r2SCAN+rVV10 run on monolayer GeS (SnS type), at -2% strain along the armchair axis with the other axis held, in a form with the cell's two metals shifted opposite ways, on the polar form's lattice (remark: not checked against measurements) finished: energy relative to the polar form = 244.35 meV per 4-atom cell